At the LAK on r2SCAN geometries level, an O atom (bonded to 1 In, 1 Ga and 1 Zn; to 2 In, 1 Ga and 1 Zn without the defect; 2.34 Å from the defect) at an O vacancy (charge +2; the missing O was bonded to 1 In, 1 Ga and 2 Zn; nearest metals Zn at 2.2 Å, Zn at 2.4 Å, In at 2.4 Å, Ga at 3.0 Å and In at 3.6 Å) in amorphous InGaZnO4 (remark: such values missed their lab check; a learned potential made the glass; includes a lasting rearrangement of the glass) shows a ¹⁷O quadrupole coupling C_Q (eQV_zz/h) of 5.67 MHz.